Calculations on an As vacancy with added 2 H near the interface of Al2O3 on As-terminated GaAs(001) (0.7 Å into the GaAs from interface 1, the upper As-terminated (001) face of GaAs against Al2O3) with TASK (remark: one site in one model; a metastable level in HSE06; the same calculation in HSE06 missed its lab check) yield an E_t − E_v (+1/0), GaAs of 0.73 eV.